First-principles data

Task: estimate the rev-vdW-DF2//r2SCAN+rVV10 result for the reaction HF(g) → F(surface) + 1/2 H2(g) on initially clean NiAl(110) after adsorption of 4.3 F atoms per nm² (cell area 0.92 nm²) (remark: r2SCAN+rVV10 missed its lab check; a rebuilt layer, which a real surface needn't reach).
Answer: ΔEr averaged over coverage from 0 to this value -1.23 eV

Task: estimate the rev-vdW-DF2//r2SCAN+rVV10 result for the reaction OH(surface) + 1/2 F2(g) → F(surface) + 1/2 O2(g) + 1/2 H2(g) on AlN(10-10), with one OH on each top Al and one H on each top N, after replacing 2.2 OH per nm² by F (cell area 0.93 nm²) (remark: not checked against measurements; the starting surface has a lower form).
Answer: ΔEr averaged over coverage from 0 to this value -0.71 eV

Q: What does r2SCAN+rVV10 give for the reaction 1/2 I2(g) → I(surface) on I/Al(110) with 4.4 I atoms nm⁻² adsorbed on the originally clean surface (cell area 0.90 nm²) (remark: this method missed its lab check)?
A: The ΔEr averaged over coverage from 0 to this value is -1.75 eV and the avg. reaction energy, initial coverage 2.2 nm⁻², final coverage as stated is -1.73 eV.

Q: What does r2SCAN+rVV10 give for the reaction HCl(g) → HCl(surface, split or whole) on hydroxyl-terminated anatase TiO2(001) (4.7 μ1-OH nm⁻²) after HCl adsorption at 0.8 nm⁻² (cell area 1.28 nm²) (remark: not checked against measurements; a rebuilt layer, which a real surface needn't reach)?
A: The ΔEr averaged over coverage from 0 to this value is -1.06 eV.

Task: estimate the rev-vdW-DF2//r2SCAN+rVV10 result for the reaction 1/2 N2(g) → N(surface) on N/Ru(0001) with 7.9 N atoms nm⁻² adsorbed on the originally clean surface (cell area 0.76 nm²) (remark: r2SCAN+rVV10 missed its lab check).
Answer: ΔEr averaged over coverage from 0 to this value -0.68 eV and avg. reaction energy, initial coverage 5.3 nm⁻², final coverage as stated -0.18 eV

Q: What does RPBE//r2SCAN+rVV10 give for the reaction 1/2 Br2(g) → Br(surface) on Br/Ir(111) with 1.3 Br atoms nm⁻² adsorbed on the originally clean surface (cell area 0.76 nm²) (remark: r2SCAN+rVV10 missed its lab check)?
A: The ΔEr averaged over coverage from 0 to this value is -1.24 eV.

Q: What does r2SCAN+rVV10 give for the reaction O(surface) + 1/2 S2(g) → S(surface) + 1/2 O2(g) on rearranged form of bare β-Ga2O3(010), after replacing 2.9 O per nm² by S (cell area 1.37 nm²) (remark: not checked against measurements)?
A: The ΔEr averaged over coverage from 0 to this value is 0.43 eV.

Q: What does HSE06//r2SCAN+rVV10 give for the reaction Br(g) → Br(surface) on initially clean Si(100)-p(2×2) with buckled dimers after adsorption of 5.1 Br atoms per nm² (cell area 1.18 nm²) (remark: r2SCAN+rVV10 missed its lab check on metals)?
A: The ΔEr averaged over coverage from 0 to this value is -3.41 eV.

Task: estimate the HSE06//r2SCAN+rVV10 result for the reaction O(surface) + F2(g) → 2 F(surface) + 1/2 O2(g) on fluorinated monoclinic-phase ZrO2(-111) in a rearranged configuration carrying F, with O atoms replaced at an areal density of 2.3 nm⁻², each by 2 F (cell area 1.33 nm²) (remark: not checked against measurements; a rebuilt layer, which a real surface needn't reach).
Answer: ΔEr averaged over coverage from 0 to this value -4.45 eV

Task: estimate the RPBE//r2SCAN+rVV10 result for the reaction H2O(g) → O(surface) + H2(g) on Cl-terminated Si0.5Ge0.5(100)-(2×1) (one Cl per dimer atom) after adsorption of 3.3 O atoms/nm² (cell area 1.23 nm²) (remark: r2SCAN+rVV10 missed its lab check on metals; a rebuilt layer, which a real surface needn't reach; one random arrangement of the alloy).
Answer: ΔEr averaged over coverage from 0 to this value -0.74 eV

Task: estimate the r2SCAN+rVV10 result for the reaction OH(surface) + HBr(g) → Br(surface) + H2O(g) on a-HfO2, initial OH density 6.7 nm⁻², OH → Br exchange 6.7 nm⁻² (cell area 1.20 nm²) (remark: not checked against measurements; a rebuilt layer, which a real surface needn't reach; one patch of a glass that a learned potential made).
Answer: ΔEr averaged over coverage from 0 to this value -0.10 eV and avg. reaction energy, initial coverage 5.0 nm⁻², final coverage as stated 0.42 eV

Q: What does HSE06//r2SCAN+rVV10 give for the reaction HF(g) → HF(surface, split or whole) on GaN(0001) after 1.0 HF per nm² adsorb on a surface having three Ga–OH and one Ga–H2O per four top-layer Ga atoms (cell area 1.05 nm²) (remark: not checked against measurements; the polar slab has an unscreened field; the starting surface has a lower form)?
A: The ΔEr averaged over coverage from 0 to this value is -1.13 eV.

Q: What does rev-vdW-DF2//r2SCAN+rVV10 give for the reaction H2O(g) → O(surface) + H2(g) on initially clean Ge(100)-p(2×2) with buckled dimers after adsorption of 1.6 O atoms per nm² (cell area 1.28 nm²) (remark: r2SCAN+rVV10 missed its lab check on metals; a rebuilt layer, which a real surface needn't reach)?
A: The ΔEr averaged over coverage from 0 to this value is -0.02 eV.

Q: What does RPBE//r2SCAN+rVV10 give for the reaction OH(surface) + HCl(g) → Cl(surface) + H2O(g) on rearranged form of amorphous InGaZnO4 with OH, after replacing 3.4 OH per nm² by Cl (1.16 nm² cell) (remark: not checked against measurements; a rebuilt layer, which a real surface needn't reach; one patch of a glass that a learned potential made)?
A: The ΔEr averaged over coverage from 0 to this value is -0.65 eV and the avg. reaction energy, initial coverage 1.7 nm⁻², final coverage as stated is -0.53 eV.

Q: What does HSE06//r2SCAN+rVV10 give for the reaction HCl(g) → HCl(surface, split or whole) on (0001) face of low quartz (SiO2), initially adsorbate-free and closed by Si–O–Si linkages, with HCl adsorbed to an areal density of 4.9 nm⁻² (cell area 1.44 nm²) (remark: not checked against measurements; a rebuilt layer, which a real surface needn't reach)?
A: The ΔEr averaged over coverage from 0 to this value is -0.54 eV and the avg. reaction energy, initial coverage 3.5 nm⁻², final coverage as stated is -0.58 eV.

Q: What does RPBE//r2SCAN+rVV10 give for the reaction HBr(g) → Br(surface) + 1/2 H2(g) on initially bare TiN(100), after adsorbing 5.6 Br per nm² (0.71 nm² cell) (remark: not checked against measurements)?
A: The ΔEr averaged over coverage from 0 to this value is -1.12 eV.

Q: What does r2SCAN+rVV10 give for the reaction O(surface) + F2(g) → 2 F(surface) + 1/2 O2(g) on F-substituted α-Al2O3(0001) (initially bare, 10.2 O replaced per nm², 2 F per replaced O) (cell area 1.37 nm²) (remark: not checked against measurements; a rebuilt layer, which a real surface needn't reach)?
A: The ΔEr averaged over coverage from 0 to this value is -5.28 eV.

Task: estimate the rev-vdW-DF2//r2SCAN+rVV10 result for the reaction HF(g) → HF(surface, split or whole) on hydroxylated bixbyite Y2O3(111), with 3.1 bridging OH per nm², after adsorbing 3.1 HF per nm² (1.94 nm² cell) (remark: not checked against measurements; a rebuilt layer, which a real surface needn't reach).
Answer: ΔEr averaged over coverage from 0 to this value -2.10 eV and avg. reaction energy, initial coverage 2.1 nm⁻², final coverage as stated -1.97 eV

Q: What does RPBE//r2SCAN+rVV10 give for the reaction F(g) → F(surface) on initially bare diamond(100), with symmetric dimers (2×1), after adsorbing 15.8 F per nm² (1.01 nm² cell) (remark: r2SCAN+rVV10 missed its lab check on metals; r2SCAN+rVV10's magnetism here may be an artefact)?
A: The ΔEr averaged over coverage from 0 to this value is -4.22 eV.

Task: estimate the RPBE//r2SCAN+rVV10 result for the reaction S(g) → S(surface) on initially bare Mo(110), after adsorbing 10.7 S per nm² (0.84 nm² cell) (remark: r2SCAN+rVV10 missed its lab check).
Answer: ΔEr averaged over coverage from 0 to this value -4.86 eV

Task: estimate the r2SCAN+rVV10 result for the reaction H2S(g) → S(surface) + H2(g) on S/Ni(100) with 4.2 S atoms nm⁻² adsorbed on the originally clean surface (cell area 0.96 nm²) (remark: this method missed its lab check).
Answer: ΔEr averaged over coverage from 0 to this value -2.95 eV

Task: estimate the RPA@PBEsol//r2SCAN+rVV10 result for the reaction O(surface) + 2 HCl(g) → 2 Cl(surface) + H2O(g) on Cl-substituted bixbyite In2O3(111) (initially bare, 6.8 O nm⁻² replaced, 2 Cl for each) (cell area 1.78 nm²) (remark: not checked against measurements; a rebuilt layer, which a real surface needn't reach).
Answer: ΔEr averaged over coverage from 0 to this value -1.40 eV

Task: estimate the rev-vdW-DF2//r2SCAN+rVV10 result for the reaction H2O(g) → O(surface) + H2(g) on O/Pt(111) with 3.7 O atoms nm⁻² adsorbed on the originally clean surface (cell area 0.80 nm²) (remark: r2SCAN+rVV10 missed its lab check; r2SCAN+rVV10's magnetism here may be an artefact).
Answer: ΔEr averaged over coverage from 0 to this value 1.14 eV

Q: What does rev-vdW-DF2//r2SCAN+rVV10 give for the reaction HCl(g) → Cl(surface) + 1/2 H2(g) on Cl-adsorbed β-Si3N4(10-10) (13.6 atoms/nm² added to the pristine surface) (cell area 1.32 nm²) (remark: not checked against measurements; a rebuilt layer, which a real surface needn't reach)?
A: The ΔEr averaged over coverage from 0 to this value is -0.04 eV.

Q: What does RPBE//r2SCAN+rVV10 give for the reaction NH3(g) → N(surface) + 3/2 H2(g) on N/Cu(111) with 4.6 N atoms nm⁻² adsorbed on the originally clean surface (cell area 0.66 nm²) (remark: r2SCAN+rVV10 missed its lab check; a rebuilt layer, which a real surface needn't reach)?
A: The ΔEr averaged over coverage from 0 to this value is 2.44 eV.

Q: What does RPBE//r2SCAN+rVV10 give for the reaction H(g) → H(surface) on rearranged form of bare C54-TiSi2(001), after adsorbing 7.7 H per nm² (1.57 nm² cell) (remark: not checked against measurements; a rebuilt layer, which a real surface needn't reach)?
A: The ΔEr averaged over coverage from 0 to this value is -2.32 eV.